crystal & case & theory & remark & result \\
\hline
bare tungsten(110) & reaction [S]* + Mo(NMe2)4 → NMe2* + [S]Mo(NMe2)3* (Mo(NMe2)4 = tetrakis(dimethylamido)molybdenum) at a full inhibitor layer of butanethiol (bound by BuSH → C4H9* + S* + ½ H2; 2.7 per nm²), lateral cell area 1.48 nm², under 10 Pa of gas & transition-state theory on r²SCAN+rVV10 & not checked against measurements; from a constrained structure, not a true saddle; the top may be a constrained point on the way into the layer; with estimated vibrations & activation energy for reaction out of the adsorbed state from the Arrhenius equation at 250 °C 0.98 eV; lg(A/s⁻¹) for the forward reaction of the adsorbed reactant, T = 250 °C 12.1; lg(k/s⁻¹) for the reaction starting from the adsorbed state, 250 °C 2.6; log10 k$_r$ (reverse reaction, k$_r$ in s⁻¹) at 250 °C 7.5; log10 of the gross forward rate per site in s⁻¹ at 250 °C, not corrected for the reverse reaction -3.6 \\
bare copper(111) & reaction [C4H9S]* + Hf(NMe2)4 → NMe2* + [C4H9S]Hf(NMe2)3 (Hf(NMe2)4 = tetrakis(dimethylamido)hafnium) at a full inhibitor layer of butanethiol (bound by BuSH → C4H9S* + ½ H2; 6.1 per nm²), lateral cell area 1.48 nm², under 10 Pa of gas & transition-state theory on r²SCAN+rVV10 & not checked against measurements; a surface atom is drawn up, over an unknown barrier; an inhibitor lifts off the surface, over an unknown barrier; from a constrained structure, not a true saddle; includes a rearrangement of the surface; the top may be a constrained point on the way into the layer; with estimated vibrations & activation energy for reaction out of the adsorbed state from the Arrhenius equation at 250 °C 3.49 eV; lg(A/s⁻¹) for the forward reaction of the adsorbed reactant, T = 250 °C 9.9; lg(k/s⁻¹) for the reaction starting from the adsorbed state, 250 °C -23.7; log10 of the reaction probability at 250 °C -39.3 \\
amorphous MoO$_3$ surface bearing 4.1 OH groups per square nanometer, a model of the native oxide on Mo metal & reaction C3H9OSi* + H2O → C3H10OSi + OH* at a full inhibitor layer of (dimethylamino)trimethylsilane (bound by SiMe3(NMe2) + H* → SiC3H9* + C2H7N; 2.7 per nm²), lateral cell area 1.46 nm², under 10 Pa of gas & transition-state theory on r²SCAN+rVV10 & this method missed its lab check on layers' densities and losses; a higher saddle may lie on the way; one patch of a glass that a learned potential made & activation energy for reaction out of the adsorbed state from the Arrhenius equation at 250 °C 0.49 eV; lg(A/s⁻¹) for the forward reaction of the adsorbed reactant, T = 250 °C 11.9; lg(k/s⁻¹) for the reaction starting from the adsorbed state, 250 °C 7.2; log10 k$_r$ (reverse reaction, k$_r$ in s⁻¹) at 250 °C 10.7; log10 of the reaction probability at 250 °C -5.4 \\
TiN(111), with a full layer of O in the places of the next N, and H on one O in three, carrying the product of O-H* + RuCp2 → O-Ru(C5H5)* + CpH & reaction Ru(C5H5)* + H2 → RuH(C5H5)* + H* (with that H on an atom that held the fragment), lateral cell area 0.93 nm², under 10 Pa of gas & transition-state theory on rev-vdW-DF2//r²SCAN+rVV10 & not checked against measurements & activation energy for reaction out of the adsorbed state from the Arrhenius equation at 250 °C 0.75 eV; lg(k/s⁻¹) for the reaction starting from the adsorbed state, 250 °C 4.5; log10 k$_r$ (reverse reaction, k$_r$ in s⁻¹) at 250 °C 12.8; log10 of the gross forward rate per site in s⁻¹ at 250 °C, not corrected for the reverse reaction -3.3 \\
bare ruthenium(0001) & reaction Hf(NEtMe)4 → C12H31HfN4* + H* (by C-H scission; Hf(NEtMe)4 = tetrakis(ethylmethylamido)hafnium) at a full inhibitor layer of ethanol (bound by EtOH → C2H5O* + ½ H2; 5.7 per nm²), lateral cell area 1.57 nm², under 10 Pa of gas & transition-state theory on rev-vdW-DF2//r²SCAN+rVV10 & not checked against measurements; an unconfirmed saddle; the inhibitors move aside, over an unknown barrier; with estimated vibrations & activation energy for reaction out of the adsorbed state from the Arrhenius equation at 250 °C 1.68 eV; lg(k/s⁻¹) for the reaction starting from the adsorbed state, 250 °C -6.4; log10 of the reaction probability at 250 °C -22.1 \\
amorphous SiO$_2$ with 4.1 OH/nm² & reaction [C4H9O3P]H* + Hf(NEtMe)4 → [C4H9O3P]Hf(NEtMe)3* + HNEtMe (Hf(NEtMe)4 = tetrakis(ethylmethylamido)hafnium) at a full inhibitor layer of butylphosphonic acid (bound by BuPO3H2 + OH* → PC4H10O3* + H2O; 3.4 per nm²), lateral cell area 1.45 nm², under 10 Pa of gas & transition-state theory on ωB97M-V//r²SCAN+rVV10 & not checked against measurements; from a constrained structure, not a true saddle; one patch of a glass that a learned potential made; the slab has a lower form; the top may be a constrained point on the way into the layer; with estimated vibrations & activation energy for reaction out of the adsorbed state from the Arrhenius equation at 250 °C 0.45 eV; lg(k/s⁻¹) for the reaction starting from the adsorbed state, 250 °C 4.7; log10 of the reaction probability at 250 °C -6.1 \\
a-Si$_3$N$_4$ with 4.3 NH$_2$/nm² and 4.3 NH/nm² & reaction [C5H9O2]* + Ru(tmm)(CO)3 → [C5H9O2]Ru(tmm)(CO)2* + CO (Ru(tmm)(CO)3 = tricarbonyl(trimethylenemethane)ruthenium) at a full inhibitor layer of pivalic acid (bound by tBuCOOH + NH2* → C5H9O2* + NH3; 3.4 per nm²), less one molecule per cell,, lateral cell area 1.16 nm², under 10 Pa of gas & transition-state theory on optB88-vdW//r²SCAN+rVV10 & not checked against measurements; its edge-sharing tetrahedra may be unusually reactive; one patch of a glass that a learned potential made; the slab has a lower form; with estimated vibrations & activation energy for reaction out of the adsorbed state from the Arrhenius equation at 250 °C 1.80 eV; lg(k/s⁻¹) for the reaction starting from the adsorbed state, 250 °C -3.9; log10 k$_r$ (reverse reaction, k$_r$ in s⁻¹) at 250 °C 10.4; log10 of the reaction probability at 250 °C -13.2 \\
amorphous Al$_2$O$_3$ with 7.2 OH/nm² & reaction Mo(CO)6 → Mo(CO)5* + CO at a full inhibitor layer of butyl(dimethylamino)dimethylsilane (bound by SiMe2(nBu)(NMe2) + H* → SiC6H15* + C2H7N; 2.7 per nm²), less one molecule per cell,, lateral cell area 1.11 nm², under 10 Pa of gas & transition-state theory on ωB97M-V//r²SCAN+rVV10 & not checked against measurements; one patch of a glass that a learned potential made; the reference layer relaxed to a lower form; the slab has a lower form; with estimated vibrations & activation energy for reaction out of the adsorbed state from the Arrhenius equation at 250 °C 1.64 eV; lg(k/s⁻¹) for the reaction starting from the adsorbed state, 250 °C -3.5; log10 k$_r$ (reverse reaction, k$_r$ in s⁻¹) at 250 °C 2.2; log10 of the reaction probability at 250 °C -16.1 \\
OH-terminated a-WO$_3$ (4.1 OH/nm²) as a model for tungsten native oxide & reaction O-H* + hexyne → O-(hexyne·H)* (hexyne = 3-hexyne), lateral cell area 1.46 nm², under 10 Pa of gas & transition-state theory on rev-vdW-DF2//r²SCAN+rVV10 & this method missed its lab check on sticking probabilities; one patch of a glass that a learned potential made & activation energy for reaction out of the adsorbed state from the Arrhenius equation at 250 °C 0.89 eV; lg(k/s⁻¹) for the reaction starting from the adsorbed state, 250 °C 3.7; log10 k$_r$ (reverse reaction, k$_r$ in s⁻¹) at 250 °C -2.6; log10 of the gross forward rate per site in s⁻¹ at 250 °C, not corrected for the reverse reaction -2.0 \\
amorphous HfO2 with 6.7 OH per nm² & reaction O-H* + HfCp(NMe2)3 → O-Hf(C5H5)(NMe2)2* + HNMe2 (HfCp(NMe2)3 = (cyclopentadienyl)tris(dimethylamido)hafnium) at a full inhibitor layer of acetylacetone (enol) (bound by Hacac + OH* → C5H7O2* + H2O; 3.3 per nm²), 1.19 nm² cell, gas at 10 Pa & transition-state theory on rev-vdW-DF2//r²SCAN+rVV10 & not checked against measurements; a higher saddle may lie on the way; a surface atom is drawn up, over an unknown barrier; an unconfirmed saddle; one patch of a glass that a learned potential made; with estimated vibrations & activation energy for reaction out of the adsorbed state from the Arrhenius equation at 250 °C 2.15 eV; lg(k/s⁻¹) for the reaction starting from the adsorbed state, 250 °C -12.6; log10 k$_r$ (reverse reaction, k$_r$ in s⁻¹) at 250 °C 6.2; log10 of the reaction probability at 250 °C -26.9 \\
bare molybdenum(110) & reaction Mo(CO)6 → Mo(CO)5* + CO* at a full inhibitor layer of pyridine (bound by pyridine → C5H4N* + ½ H2; 4.6 per nm²), less one molecule per cell,, lateral cell area 1.54 nm², under 10 Pa of gas & transition-state theory on rev-vdW-DF2//r²SCAN+rVV10 & not checked against measurements; from a constrained structure, not a true saddle; the rate leaves out the wait in a deeper state, so may be far too fast; the top may be a constrained point on the way into the layer; with estimated vibrations & activation energy for reaction out of the adsorbed state from the Arrhenius equation at 250 °C 0.15 eV; lg(k/s⁻¹) for the reaction starting from the adsorbed state, 250 °C 9.4; log10 k$_r$ (reverse reaction, k$_r$ in s⁻¹) at 250 °C -4.2; log10 of the reaction probability at 250 °C -4.8 \\
Cu$_2$O(100) with a bridging OH density of 5.6 nm⁻², as a model of the native oxide on Cu & reaction [C4H9S]* + Ru(tmm)(CO)3 → [C4H9S]Ru(tmm)(CO)2* + CO (Ru(tmm)(CO)3 = tricarbonyl(trimethylenemethane)ruthenium) at a full inhibitor layer of butanethiol (bound by BuSH + OH* → C4H9S* + H2O; 5.6 per nm²), lateral cell area 1.43 nm², under 10 Pa of gas & transition-state theory on HSE06-D3(BJ)//r²SCAN+rVV10 & not checked against measurements; from a constrained structure, not a true saddle; with estimated vibrations & activation energy for reaction out of the adsorbed state from the Arrhenius equation at 250 °C 6.28 eV; lg(k/s⁻¹) for the reaction starting from the adsorbed state, 250 °C -47.6; log10 of the reaction probability at 250 °C -62.7 \\